First-principles data

O<sub>16</sub>P<sub>3</sub>VZn<sub>6</sub>(011) (P1)
functional: r²SCAN
γ<sub>surf</sub>: 0.6 J m⁻²

HfN<sub>5</sub>Ti<sub>5</sub>(10-1) (Cm)
functional: r²SCAN
γ<sub>surf</sub>: 1.7 J m⁻²

GaNi<sub>27</sub>Si<sub>26</sub>(211) (Pm-3m), without spin polarization
functional: r²SCAN
remark: perhaps lowered by a distortion
γ<sub>surf</sub>: 0.6 J m⁻²

MgO<sub>3</sub>S(10-10) (R-3)
functional: r²SCAN
γ<sub>surf</sub>: 0.4 J m⁻²

CuIn<sub>3</sub>Se<sub>5</sub>(01-1) (P1)
functional: r2SCAN+rVV10
γ<sub>surf</sub>: 0.6 J m⁻²

pabstite (BaO<sub>9</sub>Si<sub>3</sub>Sn), (10-11) slab
functional: r²SCAN
remark: perhaps lowered by a distortion
γ<sub>surf</sub>: 1.5 J m⁻²

K<sub>2</sub>O<sub>2</sub>Pd(012) (Immm)
functional: r²SCAN
γ<sub>surf</sub>: 0.7 J m⁻²

Hf<sub>3</sub>OZr<sub>6</sub>(010) (Cmc2<sub>1</sub>)
functional: r²SCAN
γ<sub>surf</sub>: 1.9 J m⁻²

LaYS3 (P21/m), (100) surface
functional: r²SCAN
γ<sub>surf</sub>: 0.8 J m⁻²

Tc<sub>2</sub>WZr(111) (Fm-3m)
functional: r²SCAN
γ<sub>surf</sub>: 3.0 J m⁻²

cubic O<sub>4</sub>Ru(310)
functional: r2SCAN+rVV10
γ<sub>surf</sub>: 0.2 J m⁻²

As<sub>3</sub>SSc<sub>4</sub>(010) (Cmmm)
functional: r²SCAN
γ<sub>surf</sub>: 0.7 J m⁻²

Mo<sub>3</sub>W<sub>5</sub>(214) (P4/mmm)
functional: r²SCAN
γ<sub>surf</sub>: 3.5 J m⁻²

Ba<sub>2</sub>PtTe(331) (Fm-3m)
functional: r²SCAN
γ<sub>surf</sub>: 0.4 J m⁻²

AlFeMn(10-13) (P6<sub>3</sub>/mmc)
functional: r²SCAN
remark: perhaps lowered by a distortion
γ<sub>surf</sub>: 1.9 J m⁻²

Ru<sub>2</sub>ScTa(110) (Fm-3m)
functional: r2SCAN+rVV10
γ<sub>surf</sub>: 2.9 J m⁻²